With r2SCAN meta-GGA, we obtain for Pd5Cd2Tl (I4/mmm, tetragonal) a B0 of 137 GPa.